| formula | case | functional | remark | formation energy at charge +1 [eV] |
|---|---|---|---|---|
| fluorine substituting for oxygen in amorphous indium gallium zinc oxide (In:Ga:Zn = 1:1:2) | in place of an O atom that was bonded to Zn at 1.88 and 1.88 Å and In at 2.08 Å, Fermi level at the bottom of the conduction band, with 1/2 F$_{2}$ and 1/2 O$_{2}$ as references | r2SCAN | a learned potential made the glass; not checked against measurements; one site in one model; may include the glass's own relaxation | -1.35 |